* AuCu4Ag2In2 in C2/m: HSE06 (remark: doubtful: the cell and its end members may not have kept one structure) ΔE$_{mix}$ vs. C2/m AuAg$_6$In$_2$ and C2/m AuCu$_6$In$_2$ 21.82 meV per atom